Nb$_{2}$Sn$_{2}$PtS$_{10}$ (No. 8), 2D form, 1L by r2SCAN+D3(BJ) => formation enthalpy -0.71 eV atom⁻¹
Nb$_{2}$PdSe$_{6}$ (No. 12) by r2SCAN+rVV10 => formation enthalpy -0.81 eV atom⁻¹